Simulation summary

compound	case	functional	remark	result
methylated a-SiO2 representing SiOCH, with surface densities of 2.8 nm⁻² for Si-CH3 and 1.4 nm⁻² for OH	reaction O-H* + Hf(NMe2)4 → O-Hf(NMe2)3* + HNMe2 (Hf(NMe2)4 = tetrakis(dimethylamido)hafnium), 1.45 nm² cell, gas at 10 Pa	transition-state theory on HSE06-D3(BJ)//r²SCAN+rVV10	r2SCAN+rVV10 missed its lab check on sticking probabilities; an upper limit; no saddle was found; one patch of a glass that a learned potential made; the slab may have a lower form	log10 of the site-normalised net rate (s⁻¹) at 150 °C, parallel reactions not considered 4.1; log10 of the site-normalised net rate (s⁻¹) at 250 °C, parallel reactions not considered 4.1; log10 of the site-normalised net rate (s⁻¹) at 350 °C, parallel reactions not considered 4.0; log10 of the site-normalised net rate (s⁻¹) at 450 °C, parallel reactions not considered 4.0
a-Si3N4 with 4.3 NH2/nm² and 4.3 NH/nm²	reaction N-[C3H7Cl2Si]* + HfCp(NMe2)3 → N-Hf(C5H5)(NMe2)2* + [C3H7Cl2Si]NMe2 (HfCp(NMe2)3 = (cyclopentadienyl)tris(dimethylamido)hafnium) at a full inhibitor layer of trichloro(propyl)silane (bound by Si(nPr)Cl3 + H* → SiC3H7Cl2* + HCl; 2.6 per nm²), less one molecule per cell,, 1.16 nm² cell, gas at 10 Pa	transition-state theory on optB88-vdW//r²SCAN+rVV10	not checked against measurements; from a constrained structure, not a true saddle; its edge-sharing tetrahedra may be unusually reactive; one patch of a glass that a learned potential made; the final products' energy is unknown; the slab has a lower form; with estimated vibrations	log10 of the site-normalised net rate (s⁻¹) at 150 °C, parallel reactions not considered -42.0; log10 of the site-normalised net rate (s⁻¹) at 250 °C, parallel reactions not considered -35.3; log10 of the site-normalised net rate (s⁻¹) at 350 °C, parallel reactions not considered -30.7
amorphous HfO2 with 6.7 OH per nm²	reaction tBuCOOH → O2CtBu* + H* (by O-H scission; tBuCOOH = pivalic acid), 1.19 nm² cell, gas at 10 Pa	transition-state theory on r²SCAN+rVV10	this method missed its lab check on sticking probabilities; a lower path may exist; an unconfirmed saddle; one patch of a glass that a learned potential made; other bonds change too; the product can fall back, so it assumes a further step that takes 1 s; with estimated vibrations	log10 of the site-normalised net rate (s⁻¹) at 150 °C, parallel reactions not considered 2.2; log10 of the site-normalised net rate (s⁻¹) at 250 °C, parallel reactions not considered 1.7; log10 of the site-normalised net rate (s⁻¹) at 350 °C, parallel reactions not considered -0.2; log10 of the site-normalised net rate (s⁻¹) at 450 °C, parallel reactions not considered -2.1
amorphous Al2O3 with 7.2 OH per nm²	reaction O-H* + MoCl5 → O-MoCl4* + HCl at a full inhibitor layer of acetic acid (bound by AcOH + OH* → C2H3O2* + H2O; 5.4 per nm²), less one molecule per cell,, 1.11 nm² cell, gas at 10 Pa	transition-state theory on HSE06-D3(BJ)//r²SCAN+rVV10	not checked against measurements; a surface atom is drawn up, over an unknown barrier; from a constrained structure, not a true saddle; one patch of a glass that a learned potential made; the reference layer relaxed to a lower form; the slab has a lower form; the top may be a constrained point on the way into the layer; with estimated vibrations	log10 of the site-normalised net rate (s⁻¹) at 250 °C, parallel reactions not considered -14.5; log10 of the site-normalised net rate (s⁻¹) at 400 °C, parallel reactions not considered -11.8; log10 of the site-normalised net rate (s⁻¹) at 550 °C, parallel reactions not considered -10.1
bare Ru(0001)	reaction MoO2Cl2 → MoO2Cl* + Cl* at a full inhibitor layer of aniline (bound by aniline → C6H6N* + ½ H2; 1.9 per nm²), less one molecule per cell,, 1.57 nm² cell, gas at 10 Pa	transition-state theory on optB88-vdW//r²SCAN+rVV10	not checked against measurements; an upper limit; with estimated vibrations	log10 of the site-normalised net rate (s⁻¹) at 250 °C, parallel reactions not considered 4.2; log10 of the site-normalised net rate (s⁻¹) at 400 °C, parallel reactions not considered 4.2; log10 of the site-normalised net rate (s⁻¹) at 550 °C, parallel reactions not considered 4.1
pristine (100) surface of TiN	reaction Ru(tmm)(CO)3 → Ru(tmm)(CO)2* + CO* (Ru(tmm)(CO)3 = tricarbonyl(trimethylenemethane)ruthenium) at a full inhibitor layer of acetic acid (bound by AcOH → C2H3O2* + ½ H2; 5.6 per nm²), less one molecule per cell,, 1.78 nm² cell, gas at 10 Pa	transition-state theory on r²SCAN+rVV10	not checked against measurements; no saddle was found; the product can fall back, so it assumes a further step that takes 1 s; the products lie above the transition state; with estimated vibrations	log10 of the site-normalised net rate (s⁻¹) at 150 °C, parallel reactions not considered -12.4; log10 of the site-normalised net rate (s⁻¹) at 250 °C, parallel reactions not considered -12.6; log10 of the site-normalised net rate (s⁻¹) at 350 °C, parallel reactions not considered -12.7